r2SCAN+rVV10 run on Zr2CoSi in Pmc21, (010) surface, 5.3 Å film finished: surface formation energy = 2.4 J m⁻²
r2SCAN+rVV10 run on Pd5MnS in P4/mmm, tetragonal, cobalt-for-manganese substitution (CoMn), substituted fraction x = 1/4 finished: substitution energy E_sub = 1.6 eV
r²SCAN run on V2Nb2Ta3N7 in P3m1, trigonal, bismuth-for-tantalum substitution (Bi_Ta) (site 3 of 3), dopant: Bi, 16.7% finished: cell length a = 2.923 Å, lattice parameter c = 20.04 Å, doped-site bond distance d_avg, averaged over the 6 nearest neighbours = 2.665 Å, relative change in volume per atom = 3.714 %
r²SCAN run on Mo3Si4 in I4/mmm finished: cell length a = 3.187 Å, lattice parameter c = 18.89 Å, crystal density = 6.924 g/cm³, mean nearest-neighbour (NN) spacing = 2.578 Å, mean nearest-neighbour (NN) distance of molybdenum for a coordination number of 10 = 2.668 Å